[r²SCAN + SOC] NiTiSnS3 in P2_1/m, monoclinic: valence spin splitting = 0.00 meV, valence spin splitting coefficient α = 0.00 eV Å, conduction spin splitting = 0.00 meV, conduction spin splitting coefficient α = 0.00 eV Å
[r2SCAN] SrLa3O4Se3 in Amm2, orthorhombic: plasma frequency = 2.97 eV, rms Fermi velocity = 6.75 ×10⁵ m/s, resistivity times mean free path = 43.9 ×10⁻¹⁶ Ω m², lowest plasma frequency = 0.17 eV, highest plasma frequency = 5.05 eV, resistivity times mean free path along best axis = 16.6 ×10⁻¹⁶ Ω m²